Simulation summary

We ran LAK on r2SCAN geometries on InGaZnO4 (R3m) doped with selenium to 7.7×10²⁰ atoms/cm³ (1.56% of the oxygen sites) (Ga and Zn on distinct layers, neutral supercell dopants, site coordinated by 1 Ga + 3 Zn, host r2SCAN lattice constants, 3m site symmetry, SOC neglected) (remark: not checked against measurements; another form is close in energy, and other methods may prefer it) and found that its root-mean-square matrix element for electron scattering by dopants, multiplied by the cell volume, at wavevector transfer 0.60 Å⁻¹ and 1.09 eV from the band edge is 13 eV Å³. When O2Zr [Pca21, no. 29] (polar orthorhombic, shortest axis b and longest a, tensile loading along [100] with the other five stress components relaxed) is calculated with r2SCAN meta-GGA, the E_strain at tensile strain ε = 1% is 1.0 meV per atom, the E_strain at tensile strain ε = 2.5% is 6.0 meV per atom, the E_strain at tensile strain ε = 3.8% is 12.8 meV per atom, the E_strain at tensile strain ε = 4.4% is 16.9 meV per atom, the E_strain at tensile strain ε = 5% is 21.1 meV per atom and the E_strain at tensile strain ε = 5.3% is 23.3 meV per atom. When perovskite SrTiO3 with 6 Ba for Sr and 6 Zr for Ti in 8 formula units (one quasi-random cell, stress-free, space group Cm, pseudocubic axes a ≤ b ≤ c, single domain at 0 K and fixed strain) is calculated with GGA-PBEsol (remark: the same calculation in r2SCAN+rVV10 missed its lab check; the cell is polar, so this may be a frozen ferroelectric's response; omits the quantum motion that keeps real SrTiO3 non-polar), the average static dielectric constant is 77.0, the static k-value in the a direction is 91.3, the static permittivity εb is 91.3 and the static εr along c is 48.4. We ran HSE06 on r2SCAN geometries on an H atom (of a hydroxyl; nearest O at 1.002 and 1.65 Å; its O has Ga at 1.98 Å (which has 5 O), In at 2.16 Å (6 O), In at 2.51 Å (7 O)) at interstitial H (charge +1; as a hydroxyl; nearest metals Ga at 2.3 Å, Ga at 2.4 Å, In at 2.5 Å, Ga at 3.0 Å and In at 3.0 Å) in a-InGaO (In:Ga = 1:2) (remark: such values missed their lab check, which had only other elements; a learned potential made the glass) and found that its quadrupolar coupling C_Q(²H) is 0.187 MHz and its electric-field-gradient (EFG) asymmetry η is 0.12. We ran optB88-vdW//rev-vdW-DF2 on the reaction CH3C(CH)OH* → CH3C(CH)O* + H* on Al/Ru-terminated RuAl(110) (remark: the same calculation in rev-vdW-DF2 missed its lab check) and found that its forward barrier Ea,fwd, referenced to the adsorbed reactant is 0.59 eV. We ran RPBE on r2SCAN+rVV10 geometries on a wurtzite-phase Al0.67Sc0.33N(0001) layer between two platinum (111) contacts held at the same potential (8 cation planes thick, ordered alloy with zigzag chains of the rarer cation, fcc Pt strained to fit the film, abrupt single-domain model, with Ga in place of all the outermost cations at its top interface) (remark: not checked against measurements; such voltages were far off in lab checks, mostly with the wrong sign) and found that its Vbi at D = 0 (top electron barrier minus bottom) is -0.05 V. We ran harmonic transition-state theory on RPBE//rev-vdW-DF2 on the reaction cyclo[CCHCHCHCH]* → cyclo[CCCHCHCH]* + H* on Si-terminated PtSi(011) (axes b < a < c) precovered with 12.7 Pt per nm² (1.58 nm² cell) (remark: the surface itself rearranges; the layer rearranges into a lower form than its reference; an adsorbed state may be short-lived; the layer has a lower arrangement that the search missed; counts from the reactant's rearranged layer; the top may be too high, as its layer is in a higher form than the reactant's; the layer is metastable) and found that its decadic logarithm of the forward rate coefficient in s⁻¹ at 200 °C is 3.6, its decadic logarithm of the forward rate coefficient in s⁻¹ at 300 °C is 5.3 and its decadic logarithm of the forward rate coefficient in s⁻¹ at 400 °C is 6.5. When the gas-phase addition WO2Cl2 + SiH3N(CH3)2 → WO(N(CH3)2)(SiH3O)Cl2 is calculated with ωB97X-D3(BJ), the Hirshfeld atomic charge q(W) in the product is 0.75 e and the Hirshfeld atomic charge q(Si) in the product is 0.37 e. We ran GGA-PBEsol on an ordered alloy with Se substituting for 1 of 16 Ru atoms in Ru [P63/mmc, no. 194] (neutral Ru15Se cell of symmetry Pm, in tension along [0001], other stresses relaxed) (remark: the cell distorts with no load, and only one orientation of that was followed) and found that its true stress in tension at 1% strain is 4.24 GPa, its true stress in tension at 2.5% strain is 10.5 GPa, its true stress in tension at 5% strain is 20.0 GPa, its true stress in tension at 7.5% strain is 27.3 GPa, its true stress in tension at 8.8% strain is 29.8 GPa and its true stress in tension at 10% strain is 31.4 GPa. When an O atom (bonded to 2 In and 2 Zn; 3.56 Å from the defect) at an O vacancy holding two H (charge 0; as two H on metals; the missing O was bonded to 3 In and 1 Zn; nearest metals Zn at 1.9 Å, In at 2.1 Å, In at 2.2 Å, In at 2.8 Å and In at 3.0 Å) in a-InZnO (In:Zn = 1:1) is calculated with r2SCAN meta-GGA (remark: not checked against measurements; a learned potential made the glass; with the core hole its sign may differ), the initial-state chemical shift of the O 1s binding energy from its mean in the defect-free film is 0.39 eV and the initial-state ΔBE(O 1s) vs. the same atom without the defect is 0.06 eV. We ran r2SCAN with HSE06 band edges on arsenic replacing oxygen (As_{O}) in α-quartz GeO2 (dopant-favourable growth limit, (Δμ_As, Δμ_O) = (-0.07, -2.62) eV with respect to the elements) (remark: not converged with the cell's size; an unsure finite-size correction; not checked against measurements) and found that its charge-state +5 formation energy (EF at the VB maximum) is -8.51 eV. We ran HSE06 on r2SCAN geometries on Ge_i in a-SiOCN:H (11% H) (charge +1, Fermi level at the gap centre, ⟨lowest-energy site⟩ averaged over the simulation cells) (remark: not checked against measurements; the glass is a bond-switching model) and found that its solution energy relative to a free Ge atom is -1.06 eV. When a Si dangling bond (backed by two Si and one O) near the interface of HfO2/SiO2 on Si(001) (0.6 Å into the Si from interface 1, the upper (001) face of Si against SiO2, total charge 0, reaction: Si• + HCl → Si-Cl + H) is calculated with r2SCAN meta-GGA (remark: one path at one site in one model; not checked against measurements), the reaction energy at infinite separation of reactants and products is 0.61 eV. When the second transition state in the aqueous cleavage of the Si-Ge bond of Si(OH)3-Ge(SiH3)3 (a cluster model of SiGe) by F⁻ (3 further explicit waters, etchant at 1 mol/L, associative path; at this point: Si-Ge breaks) is calculated with ωB97M-V/SMD//B3LYP-D4, the Si-Ge Wiberg bond order (bond to the leaving group) is 0.41, the partial charge on the central Si from IAO population analysis is 1.83 e and the IAO atomic charge on the departing Ge atom is -0.52 e. When a C atom (in CH3; bonded to 3 H, and to Pd of the surface) of the adsorbed product of the step AlMe3 → AlMe2* + Me* on uncovered (111) face of palladium (coverage = 0.95/nm2) is calculated with r2SCAN ΔSCF on r2SCAN+rVV10 geometries (remark: not checked against measurements; the product may have lower forms), the ΔBE(C 1s) vs. C bonded to 3 H and Al in AlMe3(g) (adsorbate-free surface work function added) is -1.23 eV, the initial-state part of the C 1s shift (relative to C bonded to 3 H and Al in gaseous AlMe3, after adding the adsorbate-free surface's work function) is 2.12 eV and the final-state (screening) part of the C 1s shift (relative to C bonded to 3 H and Al in gaseous AlMe3, after adding the adsorbate-free surface's work function) is -3.35 eV. We ran r2SCAN+rVV10 on the band of the Si-H stretch of SiH bonded to Ge and two Si (one mode per cell) at the reacting site after the step B2H6(g) → BH3* + BH3(g) (at two bonded surface atoms (bare Ge and bare Ge)) on otherwise H-passivated (110) surface of Si (simulation cell of 1.3 nm²) (remark: the product may have lower forms) and found that its mean length of the bonds involved in the stretch is 1.494 Å and its bond-parallel Cartesian force constant k∥ between the two bonded atoms is 15.9 eV/Å².